First-principles data

HSE06 gives LaYO4 in #1 a formation energy of -2.96 eV/atom.
r2SCAN gives W3Ru in #221 a formation energy of 0.30 eV/atom.
PET-OMAD-S (machine-learned potential) gives Ga2AlSbTe3 in Cm a formation energy of -0.24 eV/atom.
LDA gives Mg3Cu6AlGa2 in #12 a formation energy of -0.13 eV/atom.
HSE06 predicts that AuCd5 in #189 (remark: doubtful: it includes the strain energy of another functional's geometry) has a formation energy of -0.09 eV/atom.
optB86b-vdW predicts that SrPdCd4 in #187 has a formation energy of -0.33 eV/atom.
HSE06 predicts that NbSiSb in #129 has a formation energy of -0.55 eV/atom.
LDA predicts that Pb3GeSn2 in P3m1 has a formation energy of 0.20 eV/atom.
PET-MAD-S 1.6+D3(BJ) (machine-learned potential) predicts that I4Br3F in Imm2 has a formation energy of -0.53 eV/atom.
LDA gives TaMoW3 in #107 a formation energy of -0.08 eV/atom.
optB88-vdW predicts that Sc3RhAl3Si2 in P-62m (remark: doubtful: it includes the strain energy of another functional's geometry) has a formation energy of -0.86 eV/atom.
r2SCAN predicts that BiAuTe2 in #166 has a formation energy of -0.07 eV/atom.
PET-OMAD-S (machine-learned potential) predicts that Ta2NbCN2 in Pm has a formation energy of -0.96 eV/atom.
PET-MAD-S 1.6 (machine-learned potential) predicts that Li2CdZnAs2 in #160 has a formation energy of -0.60 eV/atom.
HSE06 gives PbCoCu2O4 in #123 (remark: doubtful: the cells may be in different spin or electronic states, so their differences needn't come from the stated change) a formation energy of -0.72 eV/atom.
rev-vdW-DF2 gives ZrWAg in #129 a formation energy of -0.03 eV/atom.
LAK predicts that Sc5YN6 in #10 (remark: doubtful: it includes the strain energy of another functional's geometry) has a formation energy of -2.03 eV/atom.
r2SCAN+D3(BJ)-ATM+SOC predicts that NaZnSH in R-3m has a formation energy of -0.80 eV/atom.
BEEF-vdW predicts that ordered Ba0.5Sr0.5O2 in #65 has a formation energy of -1.98 eV/atom.
HSE06 gives Mg2YPt2 in I4/mmm a formation energy of -0.97 eV/atom.
LDA predicts that Pb2AlTaO6 in #25 (remark: doubtful: it includes the strain energy of another functional's geometry) has a formation energy of -2.73 eV/atom.
LDA gives Sn2GeSi in C2 a formation energy of 0.07 eV/atom.
r2SCAN predicts that Zr2Ti2PbP in I4mm has a formation energy of -0.73 eV/atom.
MACE-MPA-0+D3(BJ) (machine-learned potential) gives CaCdZn2S4 in #38 a formation energy of -1.04 eV/atom.